Calculated properties

1. Mo3Si (#223), random distribution of molybdenum vacancies, 12.0 defects per 100 lattice sites, i.e. 16% of the Mo sublattice: GGA-PBEsol typical Si–Si nearest-neighbor distance 4.01 Å, typical nearest-neighbor distance from Si to Mo 2.58 Å, typical Mo–Mo nearest-neighbor distance 2.43 Å
2. Ni2Si (#62), random distribution of silicon vacancies, 3.1 defects per 100 lattice sites, i.e. 9% of the Si sublattice: GGA-PBEsol typical Si–Si nearest-neighbor distance 3.08 Å, typical nearest-neighbor distance from Si to Ni 2.28 Å, typical Ni–Ni nearest-neighbor distance 2.50 Å
3. Rh2Si (#62), anti-site disordering, S_LRO = 0.74, versus 1 for the ordered crystal and 0 for random site occupancy: GGA-PBEsol (remark: the perfect host distorts too) typical Si–Si nearest-neighbor distance 2.79 Å, typical nearest-neighbor distance from Si to Rh 2.37 Å, typical Rh–Rh nearest-neighbor distance 2.66 Å
4. Ta (#229), random substitution of tantalum by silicon, concentration of 3.0 per 100 host sites: GGA-PBEsol typical Si–Si nearest-neighbor distance 4.75 Å, typical nearest-neighbor distance from Si to Ta 2.77 Å, typical Ta–Ta nearest-neighbor distance 2.81 Å
5. W2N (#141), random substitution of tungsten by silicon, 12.0 defects per 100 lattice sites, i.e. 18% of the W sublattice: GGA-PBEsol (remark: many defects may have changed form on relaxing; not fully relaxed) typical Si–Si nearest-neighbor distance 2.59 Å, typical nearest-neighbor distance from Si to N 1.86 Å, typical nearest-neighbor distance from Si to W 2.50 Å, typical N–N nearest-neighbor distance 2.70 Å, typical nearest-neighbor distance from N to W 2.07 Å, typical W–W nearest-neighbor distance 2.71 Å
6. Cr3Si (#223), random distribution of silicon vacancies, 6.2 defects per 100 lattice sites, i.e. 25% of the Si sublattice: GGA-PBEsol typical Si–Si nearest-neighbor distance 3.78 Å, typical nearest-neighbor distance from Si to Cr 2.46 Å, typical Cr–Cr nearest-neighbor distance 2.18 Å
7. Rh (#225), random substitution of rhodium by silicon, concentration of 12.0 per 100 host sites: GGA-PBEsol typical Si–Si nearest-neighbor distance 2.96 Å, typical nearest-neighbor distance from Si to Rh 2.52 Å, typical Rh–Rh nearest-neighbor distance 2.63 Å
8. Mo2N (I41/amd), randomly placed Si atoms on Mo sites, 6.2 per 100 lattice sites, or 9% of the Mo sites: GGA-PBEsol (remark: the perfect host distorts too; even the perfect host changes shape in PBEsol, so it may not keep this structure; a cell changed shape, which a film might not allow) typical Si–Si nearest-neighbor distance 3.19 Å, typical nearest-neighbor distance from Si to N 1.89 Å, typical nearest-neighbor distance from Si to Mo 2.52 Å, typical N–N nearest-neighbor distance 2.74 Å, typical nearest-neighbor distance from N to Mo 2.08 Å, typical Mo–Mo nearest-neighbor distance 2.72 Å